Calculated properties

According to HSE12s+SOC, monoclinic Ba2MgIn3 [Cm, No. 8] (at a pressure of 1 GPa) has a calculated bandgap energy of 0.0 eV.
According to HSE06, orthorhombic Y2InGaN4 [Amm2, No. 38] has a calculated bandgap energy of 1.6 eV.